compound  space group  system  method  remark  result
gaseous WF4Cl⁻  -  triplet, anion of: chlorotetrafluorotungsten  ωB97X-D3(BJ)  -  highest fluorine atomic spin population (Hirshfeld) 0.10; Hirshfeld spin density on Cl 0.11
vacancy-compensated Mg-doped Pca2₁ Hf₀.₅Zr₀.₅O₂, Mg on 3.12% of cation sites and vacancies on 1.56% of O sites  -  in-plane lattice fixed to the polar phase's (001) plane at +2% biaxial strain, most stable orientation of this phase, one Zr₁₆Hf₁₅MgO₆₃ special quasirandom structure  HSE06 on r2SCAN+rVV10 geometries  not checked against measurements  highest occupied state relative to that of the polar Pca2_1 film (anion alignment) -0.02 eV; CBM relative to the polar Pca21 film's CBM, anion-aligned 0.05 eV
gas-phase dissociative electron attachment e⁻ + CrMe2 → CrMe⁻ + CH3  -  -  ωB97M-V//ωB97X-D3(BJ)  not checked against measurements  thermochemical onset at 0 K 1.54 eV
amorphous In-Zn oxide (In:Zn = 2:1)  -  In atom (bonded to 6 O at 2.11 to 2.27 Å), defect-free, quenched sample 1  r2SCAN with semicore states  such values missed their lab check, which had only other elements; a learned potential made the glass  ¹¹⁵In C_Q 218 MHz
ionizing collision of an electron with a free CHF₂CHF molecule producing CHF₂CF + H⁺ + 2e  -  parent molecule: 1,2,2-trifluoroethyl radical  B2GP-PLYP-D3(BJ)//ωB97X-D3(BJ)  not checked against measurements  thermochemical onset at 0 K 17.72 eV
freestanding HfO₂ membrane with (210) faces and 7 cation layers, derived from the antipolar orthorhombic Pbca polymorph  -  indices based on a 10.0 × 5.2 × 5.0 Å unit cell, bare surfaces  r2SCAN+rVV10  not checked against measurements  average net cation charge from Bader analysis in cation layer 7, counted from the termination with the higher vacuum level 2.57 e
tetragonal (P4mm) PbTiO₃(001) sandwiched between short-circuited Pt(001) electrodes  -  17 cation planes thick, ending in TiO2, fcc Pt strained to fit the film, abrupt single-domain model, with Nb in place of all the outermost cations at its top interface, polarized away from the top interface  PBEsol with a finer k-mesh on r2SCAN+rVV10 geometries  the same calculation in HSE06 missed its lab check; a band edge may be pinned at the Fermi level  electron barrier height for polarization directed away from the interface 0.31 eV; electron barrier height for polarization directed toward the interface 0.37 eV; p-type SBH (polarization away from the interface) 1.39 eV; p-type Schottky barrier with polarisation pointing towards the interface 1.33 eV
Σ13 (001) twist grain boundary in fcc Cu  -  -  r²SCAN  this method missed its lab check  grain boundary energy 0.747 J m⁻²; area-normalized excess volume 0.25 angstrom
antipolar orthorhombic (Pbca) ZrO₂ doped with 6.25 cat.% Ge  -  in-plane lattice fixed to the polar phase's (111) plane at +1% biaxial strain, most stable orientation of this phase, one Zr₃₀Ge₂O₆₄ special quasirandom structure  r2SCAN+rVV10  -  cell volume normalised by the number of cation sites 33.94 Å³; mean in-plane stress (tensile positive) 5.6 GPa
bare W(110) surface  -  H2 adsorbed on a full inhibitor layer of trimethoxy(propyl)silane (bound by Si(nPr)(OMe)3 → SiC5H13O2* + CH2O* + ½ H2; 2.0 per nm²), A = 1.48 nm² per cell  optB88-vdW//r2SCAN+rVV10  r2SCAN+rVV10 missed its lab check on layers' densities and losses; the reference surface relaxed to a lower form  molecular adsorption energy (negative if bound) -0.08 eV
reactant-side complex (gas-phase insertion, AlH(CH₃)₂ + SiCl₂ → AlH(SiCl₂CH₃)(CH₃))  -  multiplicity = 1  PW6B95-D3(BJ)//ωB97X-D3(BJ)  not checked against measurements  enthalpy minus the summed enthalpies of the isolated reactants, all at 298 K -133.6 kJ mol⁻¹
amorphous indium gallium zinc oxide with an atomic ratio of In:Ga:Zn = 1:3:2  -  O atom (neighbours Ga at 1.86 Å (which has 3 O), Zn at 2.00 Å (4 O), Zn at 2.10 Å (5 O), In at 2.19 Å (5 O); 2.54 Å from the defect) at an O vacancy (charge +1; the missing O was bonded to 2 Ga and 1 Zn; nearest metals Ga at 1.8 Å, Ga at 1.8 Å, Zn at 2.1 Å, Ga at 2.9 Å and Zn at 3.5 Å)  r²SCAN  not checked against measurements; a learned potential made the glass; this form is never the stable one in HSE06  ¹⁷O isotropic hfcc -30.4 MHz; ¹⁷O hyperfine coupling A_xx (smallest-magnitude principal value) -15.8 MHz; intermediate-magnitude principal value of the ¹⁷O hyperfine tensor -15.9 MHz; principal ¹⁷O hyperfine coupling constant of largest magnitude -59.5 MHz
zinc blende GaAs  F4̄3m, no. 216  O–Cu defect pair (O_As–Cu_Ga), energetically preferred configuration in each charge state  DD-r2SCAN  -  charge-state transition level (0/−) referenced to the VBM 0.26 eV; rate of change with pressure of E_T − E_V for the (0/-1) level -4 meV/GPa; pressure coefficient of E_C − ε(0/-1) 117 meV/GPa
corundum-type Ga₂O₃  -  Sb incorporated on the Ga sublattice (Sb_Ga), 1E20 defects/cc, defect charge +2, free-carrier scattering off  HSE06 (partly with r2SCAN force constants) + T-matrix and Boltzmann transport  the same calculation in r2SCAN missed its lab check on dopants that give free carriers; the defect's scattering is probably a little low  lattice thermal conductivity perpendicular to the c axis at 300 K 13.3 W m-1 K-1; κ_ph(300 K) along c 14.7 W m-1 K-1
the aqueous equilibrium [NbO(H2PO4)(OH)2(H2O)2] ⇌ [NbO(HPO4)(OH)2(H2O)]⁻ + H2O + H⁺  -  ligand, in any protonation state: phosphate  PBE0-D3(BJ)/SMD//B3LYP-D4 with 12 explicit outer waters  the same calculation in ωB97M-V/SMD missed its lab check; the method's mean absolute error on like measurements is 2.2 log units  negative base-10 logarithm of the acid dissociation constant at 25 °C 3.4
low-density amorphous InGaZnO₄ (5.53 g/cm³)  -  O atom (bonded to 1 In, 1 Ga and 1 Zn at 1.85 to 2.09 Å), quenched sample no. 2, free of defects  r2SCAN with semicore states  such values missed their lab check; a learned potential made the glass  ¹⁷O C_Q 4.31 MHz
amorphous indium gallium zinc oxide with an atomic ratio of In:Ga:Zn = 1:3:6  -  Zn atom (neighbours O at 1.96, 1.98, 2.01 and 2.05 Å; nearest metal Zn at 3.05 Å; 2.05 Å from the defect) at an O vacancy (charge +2; the missing O was bonded to 1 Ga and 3 Zn; nearest metals Zn at 2.1 Å, Zn at 2.4 Å, Ga at 2.5 Å, Ga at 2.9 Å and Zn at 3.2 Å)  r2SCAN ΔSCF  not checked against measurements; a learned potential made the glass; the structure isn't a minimum in HSE06; includes a lasting rearrangement of the glass; without the cell's charged background, about 0.2 eV higher per unit of positive charge  Zn 2p chemical shift in binding energy, referenced to the average of all Zn sites in the defect-free film 0.09 eV
a Si dangling bond (backed by three C) near the interface of SiO2 on 4H-SiC(1-100)  -  0.4 Å into the 4H-SiC from interface 2  r²SCAN  one site in one model; a nearby site is lower; a lower state of another sort isn't counted; the same calculation in HSE06 failed its lab check  trap energy E_T − E_V for the +1/0 transition, with E_V of 4H-SiC 1.95 eV; trap energy E_T − E_V for the 0/-1 transition, with E_V of 4H-SiC 2.47 eV
Au₂CaSi₂  I4/mmm, no. 139  cell and coordinates from the r²SCAN meta-GGA  PBEsol + Boltzmann transport with a constant relaxation time  the same calculation in r2SCAN missed its lab check on Hall coefficients for a constant mean free path  ordinary R_H (B ∥ a, B → 0, 295 K) -0.082 ×10⁻¹⁰ m³/C; low-field ordinary Hall coeff. (295 K, B ∥ c, n-type negative) -0.172 ×10⁻¹⁰ m³/C; 295 K ordinary Hall coeff. (low field, avg. over directions, − for electrons, + for holes) -0.112 ×10⁻¹⁰ m³/C
V_O–H complex near the a-HfO₂/a-InGaZn₄O₇ interface  -  at a depth of 1.0 Å in amorphous HfO₂ from interface 1  HSE  one site in one model; the passivant doesn't stay bonded at the defect; its depth differs with its charge  M_tot (spin) for charge state +3 0.00 μB; shortest bond length of the H atom, to O, charge state +3 0.983 angstrom; Q(H) from IAO analysis, charge state +3 0.36 e
cleavage of chlorine from surface-bound SiCl₃N(CH₃)₂, with SiCl₂N(CH₃)₂ and Cl both staying adsorbed, on TaSi₂(101̄2) terminated by silicon  -  -  optB88-vdW//rev-vdW-DF2  not checked against measurements  reaction energy relative to isolated adsorbed species, without coadsorbate interactions -1.28 eV
amorphous SiO2 with 4.1 Si-CH3 per nm²  -  reaction HfCl4 → HfCl3* + Cl*, 1.45 nm² cell, gas at 10 Pa  transition-state theory on r2SCAN+rVV10  this method missed its lab check on sticking probabilities; an unconfirmed saddle; may include the release of crowding strain; one patch of a glass that a learned potential made; the slab may have a lower form; with estimated vibrations  log10(ν / s⁻¹) of the reaction out of the adsorbed state at 250 °C 13.2; log10 of the rate constant from the adsorbed state in s⁻¹ at 250 °C -5.8
reaction of the silicon oxynitride model cluster Si(NH₂)₂(OH)-OSiH₃ with H₃PO₄ in water to break the Si–O bond  -  3 extra explicit H2O, [etchant] = 1 M, associative alternative to the lowest pathway found  r2SCAN-D4/SMD//B3LYP-D4  this method missed its lab check  ΔG‡ at 25 °C (maximum rise in G from the reactants or any prior minimum) 80.4 kJ mol⁻¹
NbP  I4₁md, no. 109  slip along [11̄0] on the (001) plane, glide plane in the 1.91 Å interlayer gap  r²SCAN  -  magnitude of the slip displacement vector 4.724 angstrom
Al₂O₃  R3̄c, no. 167  corundum-type, isotropic in-plane tensile strain in (0001), zero stress normal to the plane  r²SCAN  past the first instability in r2SCAN  separation of the aluminum–oxygen neighbours most extended by the load when biaxially strained by 16% 2.098 angstrom; separation of the aluminum–oxygen neighbours most extended by the load when biaxially strained by 18% 2.156 angstrom; separation of the aluminum–oxygen neighbours most extended by the load when biaxially strained by 19.1% 2.188 angstrom; separation of the aluminum–oxygen neighbours most extended by the load when biaxially strained by 19.6% 2.203 angstrom; separation of the aluminum–oxygen neighbours most extended by the load when biaxially strained by 20% 2.216 angstrom; separation of the aluminum–oxygen neighbours most extended by the load when biaxially strained by 20.5% 2.235 angstrom
TiO₂ (rutile phase, 8-f.u. supercell, 1 Ti replaced with Hf)  -  epitaxial (110) film fully strained on a SnO₂ substrate, P1 phase, parent rutile axes a ≤ b  GGA-PBEsol  the same calculation in r2SCAN+rVV10 missed its lab check; functionals give different space groups; for one orientation of the dopants; the cell is polar, so this may be a frozen ferroelectric's response; r2SCAN+rVV10 missed a lab check of how strain shifts anatase's soft mode; undoped rutile TiO2 comes out much too soft  soft-mode wavenumber along a 159 1/cm; soft phonon frequency for polarization along b 180 1/cm; c-axis soft-mode frequency 63 1/cm; soft-mode dielectric strength normalised to the sum over all polar phonons (E ∥ a) 0.16; b-axis soft-mode contribution normalized to the b-axis ionic dielectric constant 0.26; soft-mode share of the c-axis lattice permittivity 0.26
amorphous indium gallium zinc oxide with an atomic ratio of In:Ga:Zn = 3:1:2  -  O atom (bonded to 4 In at 2.10 to 2.34 Å), quenched sample no. 7, free of defects  HSE06 on r2SCAN geometries  such values missed their lab check; a learned potential made the glass  ¹⁷O C_Q 1.73 MHz
Si(100)-2×1:H, with a single H on every dimer atom  -  reaction Si-H* + Hf(NEtMe)4 → Si-Hf(NEtMe)3* + HNEtMe (Hf(NEtMe)4 = tetrakis(ethylmethylamido)hafnium), at a gas pressure of 10 Pa, in a 1.18 nm² simulation cell  transition-state theory on ωB97M-V//r2SCAN+rVV10  r2SCAN+rVV10 missed its lab check on sticking probabilities; crowded by its periodic images  lg(r_net / s⁻¹) per site, competing pathways excluded, T = 150 °C -2.2; lg(r_net / s⁻¹) per site, competing pathways excluded, T = 250 °C -2.4; lg(r_net / s⁻¹) per site, competing pathways excluded, T = 350 °C -2.5; lg(r_net / s⁻¹) per site, competing pathways excluded, T = 450 °C -2.5
α-GaN  -  vacancy–Sc defect pair (V_N–Sc_Ga), net magnetization 1 μB (q = 0), 2 μB (q = -1)  HSE  the spin is unsure; such barriers missed their lab check, and real ones can be far lower  classical electron trapping barrier from configuration-coordinate potential energy curves, defect charge 0 before capture 0.11 eV; E_b (Marcus), electron capture, q = 0 0.10 eV
Be-substituted rocksalt MgO (6 Be_Mg per 16-f.u. cell)  -  single stress-free SQS cell, P1, axes a_pc ≤ b_pc ≤ c_pc  PBEsol on r2SCAN+rVV10 geometries  not checked against measurements; the rock-salt cell is probably only metastable; the rock-salt cell is far from its ideal form  ⟨Z*_aa⟩ of Mg 1.94 e; mean magnesium dynamical effective charge along the b axis 2.01 e; Born effective charge along c averaged over all Mg ions 1.95 e; ⟨Z*_aa⟩ of Be 1.75 e; mean beryllium dynamical effective charge along the b axis 1.76 e; Born effective charge along c averaged over all Be ions 1.71 e
gas-phase dissociation Hnacnac → CH3NHC(CH2)CHC(CH3)NCH3 + H  -  parent molecule: N,N'-dimethyl-2,4-pentanediimine (enamine)  B2GP-PLYP-D3(BJ)//ωB97X-D3(BJ)  not checked against measurements; spin-contaminated  dissociation energy at 0 K 3.75 eV
an O vacancy holding two H in amorphous In-Ga-Zn oxide (In:Ga:Zn = 1:2:1)  -  mean over sites  r2SCAN + transition-state theory  a learned potential made the glass; not checked against measurements  log10 of the lowest-barrier hop rate per second, two H on metals → one H on metal + hydroxyl, charge 0, 100 °C -1.0; log10 of the lowest-barrier hop rate per second, two H on metals → one H on metal + hydroxyl, charge 0, 250 °C 2.9; log10 of the lowest-barrier hop rate per second, two H on metals → one H on metal + hydroxyl, charge 0, 400 °C 5.2